## rhombohedral CrHfN₇Ti₅ (R3m, #160)
HSE06 results
net magnetization: 0.14 Bohr magnetons per atom

## cubic CaIn₅O₈ (F4̄3m, #216)
HSE06 results
DOS near E_F (about ±0.4 eV): 0.077 states/eV per atom

## CoCuO4 (I41md), at 8 GPa
r²SCAN results
volume per atom: 8.7 Å³/atom

## rhombohedral BaB₂O₄ (barium borate) (R3c, #161), -2% uniaxial strain along [0001]
r²SCAN results
average strain perpendicular to the loading direction: 0.283 %